Calculated properties

Formula & Case & Functional & Remark & Electric quadrupole coupling constant C_Q of the O-17 nucleus [MHz] \\
\hline
amorphous InGaZnO4 of low density (5.53 g/cm³) & O atom (bonded to 1 In and 2 Ga at 1.80 to 2.17 Å), defect-free, quenched sample 5 & r2SCAN with semicore states & such values missed their lab check; a learned potential made the glass & 5.19 \\